First-principles data

Formula	Symmetry	System	Theory	Remark	Result
In₂AgSbTe₂	Cmc2₁	substitutional F impurity at the Te site (F_Te)	HSE06	further charges may be stable	transition level above valence band (+1/-1) 0.09 eV; transition level below conduction band (+1/-1) 0.38 eV
TiAl₂MgO₆	R3	H interstitial (Hᵢ)	HSE06	-	transition level above valence band (+1/-1) 4.28 eV; transition level below conduction band (+1/-1) 0.96 eV
Be₂Ge₂As₃P	C2	substitutional Sb impurity at the Ge site (Sb_Ge)	HSE06	-	transition level above valence band (+1/0) 1.29 eV; transition level below conduction band (+1/0) 0.04 eV
β-Si₃N₄	-	C–vacancy complex (C_Si–V_Si)	HSE06	the host may rearrange around C_Si–v_Si(-2); C_Si–v_Si(-4) may not be converged; C_Si–v_Si can rearrange into a lower defect	transition level above valence band (-2/-4) 3.45 eV; transition level below conduction band (-2/-4) 2.33 eV
monoclinic ZrO₂	P2₁/c	Ca–La complex (Ca_Zr–La_Zr)	r²SCAN	the host may rearrange around Ca_Zr–La_Zr(0); the host may rearrange around Ca_Zr–La_Zr(-1)	transition level above valence band (0/-1) 0.13 eV
orthorhombic SiSe2	Ibam	F on Se's site	r2SCAN+rVV10 with HSE06 band edges	-	transition level above valence band (+1/0) 1.14 eV; transition level below conduction band (+1/0) 1.48 eV; transition level above valence band (0/-1) 1.81 eV; transition level below conduction band (0/-1) 0.81 eV
Ga₃CuAs₂Se₂	P4̄m2	substitutional Si impurity at the Ga site (Si_Ga), site 1d at 0 0 0.5	DD-RSH-CAM	-	transition level above valence band (+1/0) 1.29 eV; transition level below conduction band (+1/0) 0.00 eV
Sr2GaSbO6	I4/m	Sb on Ga's site	r2SCAN with HSE06 band edges	further charges may be stable	transition level above valence band (+2/+1) 3.18 eV; transition level below conduction band (+2/+1) 0.05 eV; transition level above valence band (+1/0) 3.22 eV; transition level below conduction band (+1/0) 0.01 eV